Simulation summary

low-density a-InGaZnO$_4$ model with ρ = 5.53 g·cm⁻³, O atom (bonded to 1 In, 1 Ga and 1 Zn; 2.96 Å from the defect) at an O vacancy holding one H (charge -1; as H on metal; the missing O was bonded to 2 In and 1 Zn; nearest metals In at 2.0 Å, In at 2.1 Å, Zn at 2.7 Å, Zn at 3.5 Å and In at 3.6 Å) by LAK on r2SCAN geometries (remark: such values missed their lab check; a learned potential made the glass; it may ionize in a larger cell; metals trap two of the electrons, and in HSE06 such forms are almost never as stable as charge +1) => quadrupole coupling C_Q of ¹⁷O 4.71 MHz